Simulation summary

r2SCAN+rVV10 run on Ir(001) on TiO2(100) (rutile structure) (remark: this method failed a lab check: a work of adhesion's change between two substrates) finished: work of separation = 1.31 J/m², work of adhesion (at most twice the metal's surface energy) = 1.31 J/m², contact angle = 129 degrees
a dielectric-dependent hybrid + SOC run on β-Al0.5In0.25Ga1.25O3/β-In0.5Al0.5GaO3 heterostructure, (001) orientation, at the in-plane lattice constant of β-Ga2O3 (remark: this method failed a lab check: barrier for holes) finished: hole barrier from the first layer into the second = -0.138 eV
r2SCAN with HSE06 band edges run on Ga3Mg/SiO2 stack (remark: a learned potential made the glass; doubtful) finished: hole barrier = 5.584 eV
HSE06 run on InAs(100) deposited on CdSnAs2(100), coincidence cell 3 (remark: not checked against measurements) finished: valence offset (film less substrate) = -0.07 eV, conduction offset (film less substrate) = 0.03 eV
r2SCAN+rVV10 run on P6/mmm LaZn5(10-10) on Immm LiC(011) (remark: this method failed a lab check: work of separation) finished: work of separation = 0.98 J/m²
r2SCAN run on H as an interstitial at the interface of Al(001) on Ge(001), 1.55×10¹⁴ per cm² (remark: an idealized interface; this method failed its lab check) finished: segregation energy (from the interior of Ge) = -1.19 eV, segregation energy (from the interior of Al) = -0.31 eV, partition energy (inside Al less inside Ge) = -0.88 eV, shift of the electron barrier (doped less clean) = -0.02 eV
r2SCAN+rVV10 run on Re(0001)–La-terminated X1 oxyorthosilicate-structured La2SiO5(010) interface finished: spacing = 2.33 Å
r2SCAN with HSE06 band edges run on C49-TiSi2 contact to Si(111), with Sc segregation (remark: this method failed its lab check) finished: electron barrier = 0.40 eV, hole barrier = 0.72 eV
r2SCAN with HSE06 band edges run on W on Si(110) finished: electron barrier = 0.49 eV, hole barrier = 0.63 eV [experiment: W on Si: Schottky barrier for electrons 0.67 eV (300 K, n-type, barrier lowering neglected), Schottky barrier for holes 0.45 eV (p-type Si)]
r2SCAN run on TiSb contact to 4H-SiC(0001) finished: interface energy = 1.51 J/m²
r2SCAN+rVV10 with HSE06 band edges run on TiTe2/single-layer HfS2 (remark: this method failed a lab check: a barrier's change between two contacts, against spectra) finished: electron barrier = 0.291 eV, hole barrier = 1.762 eV
r2SCAN run on crystalline TaZrN2/HfO2 stack (remark: a learned potential made the glass) finished: work function of the parted electrode = 4.211 eV, unrelaxed work of separation = 1.180 J/m²